Calculated properties

Q: What does DFT (r2SCAN) give for rhodium interstitial in hydrogenated silicon nitride glass (SiN:H), 20 at.% hydrogen (charge state q = 0, arithmetic mean over cells) (remark: the glass is a bond-switching model)?
A: The transition-state strain energy of the glass matrix for migration is 1.39 eV.